Crystal  Case  Functional  Remark  Result
InGaZnO4 in the amorphous phase  O atom (bonded to 2 Ga and 1 Zn; 1.77 Å from the defect) at interstitial H (charge -1; as a hydroxyl; nearest metals Ga at 2.5 Å, Ga at 2.7 Å, In at 2.8 Å, Ga at 3.2 Å and Zn at 3.2 Å)  LAK on r²SCAN geometries  such values missed their lab check; a learned potential made the glass; it may ionize in a larger cell; metals trap two of the electrons, and in HSE06 such forms are almost never as stable as charge +1; includes a lasting rearrangement of the glass  ¹⁷O QCC (C_Q) 3.04 MHz
alpha-quartz SiO2  C_Si–Li_i, charge +1, C2 symmetry, atom: the defect's C, with 4 O as neighbours  r²SCAN  -  largest eigenvalue of the on-site force-constant matrix (all other atoms held fixed) 44.5 eV/Å²; on-site IFC (intermediate axis, other atoms fixed) 38.4 eV/Å²; smallest eigenvalue of the on-site force-constant matrix with all other atoms held fixed 34.0 eV/Å²
HfCl4 adsorbed on chlorinated monoclinic HfO2(-111), with 2.3 terminal Cl and 6.9 bridging Cl per nm²  coverage 0.76 per nm², intact  r²SCAN+rVV10  -  Bader charge on the adsorbate (net, positive for electron loss) -0.03 e; adsorption-induced vacuum level shift 0.71 eV
bare Ru(0001)  band of the symmetric Ru-F stretch of F bonded to three Ru (one mode per cell) at the reacting site after the step MoF6 → MoF5* + F*, 1.0 nm² cell  rev-vdW-DF2  the product may have lower forms  mean internuclear distance r of the bonds taking part in the stretch 2.256 Å